Simulation summary

## CsRbCaCl$_4$ (I4mm), +1.2% biaxial strain parallel to (001)
PBEsol results
remark: without LO-TO splitting
highest optical phonon frequency at Γ: 266 1/cm

## Al$_2$Se$_5$ (C2/m)
rVV10 results
directional harmonic mean hole mass ⟨1/m$_h$*⟩⁻¹: 0.816 m_0
G$_{VRH}$: 13.75 GPa
VRH Young's modulus: 34.45 GPa
Poisson's ratio ν$_H$ in the Hill approximation: 0.253